DFT results

ScAlN2 (space group R-3m) by PET-OMAD-S+D3(BJ) (machine-learned potential) -> volume per atom 9.5 Å³ per atom